DFT results

single Pt adatom on monolayer h-BN under 3% of biaxial tension by HSE06+D3(BJ)//r²SCAN+rVV10 (remark: the same calculation in r2SCAN+rVV10 missed its lab check on metal adatoms) => adsorption energy from the free atom (negative if bound) -1.690 eV
a single W adatom on Ir(110) by r²SCAN+rVV10 (remark: this method missed its lab check on metal adatoms; the program warned about an electronic state; the slab's magnetism may be an artefact) => adsorption energy from the free atom (negative if bound) -7.832 eV
one Pt ad-atom on Pt(111) covered by 1.0 ML of pseudomorphic Ru by r²SCAN+rVV10 (remark: this method missed its lab check on metal adatoms; the program warned about an electronic state; the slab's magnetism may be an artefact; the added element's arrangement is assumed) => adsorption energy from the free atom (negative if bound) -6.339 eV
single Sn adatom on one-layer MoTe2 by HSE06+D3(BJ)//r²SCAN+rVV10 (remark: the same calculation in r2SCAN+rVV10 missed its lab check on metal adatoms; functionals disagree on its spin) => adsorption energy from the free atom (negative if bound) -1.438 eV